PET-OMat-S (machine-learned potential) gives MnNbO3 in No. 148 (remark: without LO-TO splitting) a highest optical phonon frequency at Γ of 647 1/cm.